CuBS2(101) [I-42d] covered by BN(100) [F-43m] was studied in r2SCAN+rVV10, where its shortest nearest-neighbor distance across the interface equals 1.96 Å.
Ba3P4(010) [Fdd2] covered by TaN(10-10) [P-62m] was studied in r2SCAN+rVV10, where its shortest nearest-neighbor distance across the interface equals 2.48 Å and its interface dipole (ID) equals 2.30 eV.
Ba3W2O9(11-20) [R-3c] covered by NbP(001) [I41md] was studied in r2SCAN+rVV10, where its shortest nearest-neighbor distance across the interface equals 2.96 Å and its interface dipole (ID) equals 0.66 eV.
Within r2SCAN+rVV10, I41md NbP(001) on I4/mmm Ba3In2O6(001) is found to have a shortest nearest-neighbor distance across the interface of 2.92 Å and an interface dipole (ID) of 0.88 eV.
Within r2SCAN+rVV10, P-62m Pd2Ge(10-10) on P63mc ZnO(10-10) is found to have a shortest nearest-neighbor distance across the interface of 1.93 Å and an interface dipole (ID) of -0.04 eV.
SiC(111)B [F-43m] covered by PtSi(100) [Pnma] was studied in r2SCAN+rVV10, where its shortest nearest-neighbor distance across the interface equals 1.86 Å and its interface dipole (ID) equals 0.54 eV.
Within r2SCAN+rVV10, AlF3(01-12) [R-3c] covered by W2C(010) [Pbcn] is found to have a shortest nearest-neighbor distance across the interface of 2.15 Å and an interface dipole (ID) of -1.51 eV.
GeO2(10-10) [P3121] covered by CuSe2(010) [Pnnm] was studied in r2SCAN+rVV10, where its shortest nearest-neighbor distance across the interface equals 1.94 Å and its interface dipole (ID) equals -0.78 eV.
C(111) [Fd-3m] covered by ZnGeO3(0001) [R-3] was studied in r2SCAN+rVV10, where its shortest nearest-neighbor distance across the interface equals 2.45 Å.
Within r2SCAN+rVV10, CuInTe2(001) [I-42d] covered by As2O5(100) [P212121] is found to have a shortest nearest-neighbor distance across the interface of 2.13 Å.
BN(0001) [P63/mmc] covered by NbAs(001) [I41md] was studied in r2SCAN+rVV10, where its shortest nearest-neighbor distance across the interface equals 3.38 Å and its interface dipole (ID) equals 0.35 eV.
GeAsSe(001) [Pnna] covered by NbSe3(001) [P21/m] was studied in r2SCAN+rVV10, where its shortest nearest-neighbor distance across the interface equals 3.35 Å and its interface dipole (ID) equals 0.13 eV.
BP(100) [F-43m] covered by Fe(100) [Im-3m] was studied in r2SCAN+rVV10, where its shortest nearest-neighbor distance across the interface equals 2.05 Å.
GaP(110) [F-43m] covered by GeO2(10-10) [P3121] was studied in r2SCAN+rVV10, where its shortest nearest-neighbor distance across the interface equals 1.83 Å.
Sr2ZnN2(001) [I4/mmm] covered by NbP(001) [I41md] was studied in r2SCAN+rVV10, where its shortest nearest-neighbor distance across the interface equals 3.07 Å and its interface dipole (ID) equals 2.73 eV.